{"compound": "monoclinic HfO2", "space_group": "P21/c", "system": "N on O's site next to interstitial H, on the O site with 3 Hf neighbours at a mean 2.08 Å, net spin 1 μB at charge +3 and 0 μB at charge +2, in a metastable form at charge +2", "method": "DFT-r2SCAN", "remark": "one charge is never the lowest (negative U); it has rearranged away from the named sites; the pair isn't bound at some charges; such energies were too low in their lab check", "vertical transition energy for radiative electron capture, initial charge state +3 [eV]": 2.17}